{"compound": "O12PdSn5", "space_group": "P2/m, #10", "method": "DFT-r2SCAN", "net magnetization [μB/atom]": 0.00}
{"compound": "CReV2", "space_group": "P6_3/mmc, #194", "method": "DFT-r2SCAN", "net magnetization [μB/atom]": 0.00}
{"compound": "Al4Hf5", "space_group": "P6_3/mcm, #193", "method": "DFT-r2SCAN", "net magnetization [μB/atom]": 0.00}
{"compound": "Co2Te2Y3", "space_group": "P-3m1, #164", "method": "r2SCAN+rVV10", "remark": "the magnetic order is undecided", "net magnetization [μB/atom]": 0.37}
{"compound": "TaW2B6", "space_group": "R-3m", "method": "DFT-r2SCAN", "net magnetization [μB/atom]": 0.00}
{"compound": "Tl2BeIn4F8", "space_group": "P-4n2", "method": "r2SCAN+rVV10", "net magnetization [μB/atom]": 0.00}
{"compound": "CdAs2 (cadmium diarsenide)", "space_group": "I4_122, #98", "method": "r2SCAN+rVV10", "net magnetization [μB/atom]": 0.00}
{"compound": "V3Cr", "space_group": "R-3m", "method": "DFT-r2SCAN", "net magnetization [μB/atom]": 0.00}
{"compound": "V3CrB2", "space_group": "Amm2", "method": "DFT-r2SCAN", "net magnetization [μB/atom]": 0.05}
{"compound": "Cd2GeN2O", "space_group": "Cc, #9", "method": "DFT-r2SCAN", "net magnetization [μB/atom]": 0.00}
{"compound": "ordered Hf0.875Zr0.125O2", "space_group": "I-4m2, #119", "method": "DFT-r2SCAN", "net magnetization [μB/atom]": 0.00}
{"compound": "MgS2", "space_group": "Pa-3, #205", "method": "DFT-r2SCAN", "net magnetization [μB/atom]": 0.00}
{"compound": "spinel zinc cobaltite", "method": "DFT-r2SCAN", "net magnetization [μB/atom]": 0.00}
{"compound": "GaPrPt4", "space_group": "P-6m2, #187", "method": "DFT-r2SCAN", "remark": "4f moments left out", "net magnetization [μB/atom]": 0.00}
{"compound": "Hg4Al2GeTe5Br8", "space_group": "I-4", "method": "r2SCAN+rVV10", "net magnetization [μB/atom]": 0.00}
{"compound": "Ta3C2", "space_group": "P-3m1", "method": "DFT-r2SCAN", "net magnetization [μB/atom]": 0.00}
{"compound": "Al2Ir3Ti", "space_group": "P4/mmm, #123", "method": "DFT-r2SCAN", "net magnetization [μB/atom]": 0.00}
{"compound": "As2Ba3Cd2F4", "space_group": "I4/mmm, #139", "method": "r2SCAN+rVV10", "net magnetization [μB/atom]": 0.00}
{"compound": "SiO2 (silica)", "space_group": "Fd-3m, #227", "method": "DFT-r2SCAN", "net magnetization [μB/atom]": 0.00}
{"compound": "Si8Ti19", "space_group": "Cmmm, #65", "method": "DFT-r2SCAN", "net magnetization [μB/atom]": 0.01}
{"compound": "Al2HgMg4Te8", "space_group": "I-4m2, #119", "method": "HSEsol", "net magnetization [μB/atom]": 0.00}
{"compound": "AgAu8In2", "space_group": "Immm, #71", "method": "DFT-r2SCAN", "net magnetization [μB/atom]": 0.00}
{"compound": "O6TeW", "space_group": "R-3, #148", "method": "r2SCAN+rVV10", "net magnetization [μB/atom]": 0.00}
{"compound": "As3Ca2MgMn3O3Tb", "space_group": "P4/nmm, #129", "method": "DFT-r2SCAN", "remark": "4f moments left out", "net magnetization [μB/atom]": 0.00}
{"compound": "CNb2P MAX phase", "method": "DFT-r2SCAN", "net magnetization [μB/atom]": 0.00}
{"compound": "Ta8Ge", "space_group": "I4/mmm", "method": "DFT-r2SCAN", "net magnetization [μB/atom]": 0.00}
{"compound": "Ni2Re7Ti9", "space_group": "P-31m, #162", "method": "DFT-r2SCAN", "net magnetization [μB/atom]": 0.00}
{"compound": "alpha-NaFeO2-type SrHfN2", "space_group": "R-3m", "method": "DFT-r2SCAN", "net magnetization [μB/atom]": 0.00}
{"compound": "Zr5Si3O", "space_group": "P63/mcm", "method": "DFT-r2SCAN", "net magnetization [μB/atom]": 0.00}
{"compound": "ordered ZnTe0.125Se0.875", "space_group": "F-43m, #216", "method": "DFT-r2SCAN", "net magnetization [μB/atom]": 0.00}
{"compound": "YB3", "space_group": "Pmc21", "method": "DFT-r2SCAN", "net magnetization [μB/atom]": 0.00}
{"compound": "HfN (hafnium nitride)", "space_group": "P-6m2, #187", "method": "DFT-r2SCAN", "net magnetization [μB/atom]": 0.00}